We ran r2SCAN+rVV10 with HSE06 band edges on PtO2(100) contacted by TaO2(100) (remark: this method failed a lab check: a barrier's change between two metals on one substrate) and found that its n-type Schottky barrier is 0.92 eV and its p-type Schottky barrier is 1.19 eV.
When La2O2Te(103) on a CdZnTe2(112) [zincblende (110)] substrate is calculated with r2SCAN+rVV10 with HSE06 band edges, the valence-band offset (La2O2Te minus CdZnTe2) is -0.24 eV and the conduction-band offset (La2O2Te minus CdZnTe2) is 0.84 eV.
We ran r2SCAN+rVV10 on the Ta2N(11-2-1)/Ta2C(01-11) interface and found that its W_sep is 5.62 J m-2, its minimum atom–atom distance between film and substrate is 2.15 Å and its Φ(Ta2N) − Φ(Ta2C) is -0.22 eV.
When Te2SO7(010) on a HfPdSn(100) substrate is calculated with r2SCAN+rVV10 with HSE06 band edges, the valence-band offset (Te2SO7 minus HfPdSn) is -2.86 eV and the conduction-band offset (Te2SO7 minus HfPdSn) is 1.39 eV.